Q: What does optB88-vdW//rev-vdW-DF2 give for breakdown of CCHCHC(C)C already adsorbed on ruthenium (0001) into CCHCHCC* and adsorbed C (remark: not checked against measurements)?
A: The ΔrE for separately adsorbed species is -0.24 eV.

Task: estimate the r2SCAN+rVV10//rev-vdW-DF2 result for the reaction Rh(acac)* → Rh(CH3C(O)CHC(CH2)O)* + H* on Rh(211) (acac: acetylacetonate) (remark: this method puts whole depositions too far uphill; the slab's lower magnetic state isn't used).
Answer: ΔrE for separately adsorbed species -0.66 eV

Q: What does rev-vdW-DF2//r2SCAN+rVV10 give for the reaction O-[C6H11]* + HfCp(NMe2)3 → O-Hf(C5H5)(NMe2)2* + [C6H11]NMe2 (HfCp(NMe2)3 = (cyclopentadienyl)tris(dimethylamido)hafnium) at a full inhibitor layer of 3-hexyne (bound by hexyne + H* → C6H11*; 2.5 per nm²) on amorphous HfO2 surface bearing 6.7 OH groups per nm² (supercell area of 1.19 nm²) (remark: not checked against measurements; one patch of a glass that a learned potential made)?
A: The reaction energy from the separated reactants to the adsorbed products is -0.43 eV.

Q: What does optB88-vdW//rev-vdW-DF2 give for CH3CH2CH2CH* → CH3CH2CH2C* + H* on Co/Si-terminated CoSi(100) (remark: not checked against measurements)?
A: The ΔrE for separately adsorbed species is 0.20 eV.

Task: estimate the rev-vdW-DF2 result for the dissociation of CH3I* into CH3* and I* on the Si-terminated TiSi(210) surface (lattice parameters b < c < a) (remark: not checked against measurements).
Answer: ΔrE for separately adsorbed species -0.93 eV

Task: estimate the optB88-vdW//r2SCAN+rVV10 result for the reaction [C2H3O2]* + Ru(tmm)(CO)3 → [C2H3O2]Ru(tmm)(CO)2* + CO (Ru(tmm)(CO)3 = tricarbonyl(trimethylenemethane)ruthenium) at a full inhibitor layer of acetic acid (bound by AcOH + OH* → C2H3O2* + H2O; 4.1 per nm²) on amorphous TiO2 with 4.1 OH per nm² (1.46 nm² cell) (remark: not checked against measurements; one patch of a glass that a learned potential made).
Answer: reaction energy from the separated reactants to the adsorbed products 0.50 eV and energy of the separated products relative to the separated reactants 0.83 eV

Q: What does ωB97M-V//r2SCAN+rVV10 give for the reaction O-H* + InMe3 → O-InMe2* + CH4 (InMe3 = trimethylindium) on amorphous Al2O3 surface bearing 7.2 OH groups per nm² (supercell area of 1.11 nm²) (remark: not checked against measurements; one patch of a glass that a learned potential made; the slab has a lower form)?
A: The reaction energy from the separated reactants to the adsorbed products is -2.56 eV, the energy of the separated products relative to the separated reactants is -2.31 eV and the gaseous product desorption energy is 0.25 eV.

Task: estimate the r2SCAN+rVV10//rev-vdW-DF2 result for CHNH2* → CHNH* + H* on Co(0001) (remark: not checked against measurements).
Answer: ΔrE for separately adsorbed species -0.69 eV

Q: What does optB88-vdW//rev-vdW-DF2 give for the elementary step Mo(CH3)Cl* + * → MoCl* + CH3* on Mo(110) (remark: this method puts whole depositions too far uphill)?
A: The ΔrE for separately adsorbed species is 0.12 eV.

Task: estimate the optB88-vdW//r2SCAN+rVV10 result for the reaction [C6H4N3]* + MoO2Cl2 → Cl* + [C6H4N3]MoO2Cl at a full inhibitor layer of benzotriazole (bound by benzotriazole + OH* → C6H4N3* + H2O; 2.1 per nm²) on amorphous SiO2 with 4.1 OH per nm² (1.45 nm² cell) (remark: not checked against measurements; one patch of a glass that a learned potential made; the slab has a lower form).
Answer: reaction energy from the separated reactants to the adsorbed products -0.32 eV and energy of the separated products relative to the separated reactants 0.79 eV

Task: estimate the RPBE//rev-vdW-DF2 result for the reaction cyclo[CCHCHCHCH]* → CHCHCHCHC* on Si-terminated C54-TiSi2(111) (remark: not checked against measurements; the surface itself rearranges).
Answer: ΔrE for separately adsorbed species -0.33 eV

Task: estimate the rev-vdW-DF2//r2SCAN+rVV10 result for the etch step (*C)3SiH + O(g) → (*C)3Si• + OH(g) (O• taking H) on (0001) face of 4H-SiC with one hydrogen atom bonded to every surface silicon atom (in-plane cell area of 0.98 nm²) (remark: not checked against measurements; on the hexagonally stacked one of this polytype's two terraces; other bonds change too).
Answer: energy of the separated products relative to the separated reactants -0.81 eV, final-state energy relative to the separated reactants (products still adsorbed) -2.45 eV and E_des of the gaseous product 1.64 eV

Task: estimate the r2SCAN+rVV10 result for the reaction Si-Si + HF → Si-F + H-Si of one molecule with one Si-Si bond in Si44O66 model of amorphous SiOₓ with x = 1.5 (at one 2.42 Å bond selected for low transition-state energy, attacked Si coordinated by 2 O and 2 Si, leaving Si by 2 O and 2 Si, its other bonds at 101°, 105° and 125° to the breaking bond) (remark: this method missed its lab check on reaction energies; the glass is a bond-switching model).
Answer: overall reaction energy from the free gas molecule and guest-free glass to the product (negative if downhill) -1.87 eV

Q: What does optB88-vdW//rev-vdW-DF2 give for the surface step SiF* + H* → HF* + Si* over Si-terminated MoSi2(112) (tetragonal phase) (remark: not checked against measurements; the surface itself rearranges)?
A: The ΔrE for separately adsorbed species is 1.41 eV.

Q: What does optB88-vdW//r2SCAN+rVV10 give for the reaction Hf(MeCp)2Me(OMe) → Hf(MeCp)2(OMe)* + Me* (Hf(MeCp)2Me(OMe) = methoxo(methyl)bis(methylcyclopentadienyl)hafnium) at a full inhibitor layer of pyridine (bound by pyridine → C5H4N* + ½ H2; 4.7 per nm²), less one molecule per cell, on bare W(110) (1.48 nm² cell) (remark: not checked against measurements; a product has no bond to the surface, and might desorb)?
A: The reaction energy from the separated reactants to the adsorbed products is 0.09 eV.

Task: estimate the r2SCAN+rVV10//rev-vdW-DF2 result for Ir(c-CCH2CH2CHCHCH2CH2CH)* → Ir* + c-CCH2CH2CHCHCH2CH2CH* on Ir(111) (remark: this method puts whole depositions too far uphill).
Answer: ΔrE for separately adsorbed species 1.20 eV